Computed values

Within HSE06 on r2SCAN geometries, a Zn atom (bonded to 4 O; 3.80 Å from the defect) at an O vacancy holding one H (charge +1; as H on metal; the missing O was bonded to 2 In and 1 Zn; nearest metals Zn at 1.8 Å, In at 2.1 Å, In at 2.1 Å, Ga at 3.3 Å and Zn at 3.5 Å) in a-InGaZnO₄ (cooling rate 3 K/ps) (remark: such values missed their lab check; a learned potential made the glass) is found to have a ⁶⁷Zn NMR quadrupolar coupling parameter C_Q of -21.8 MHz.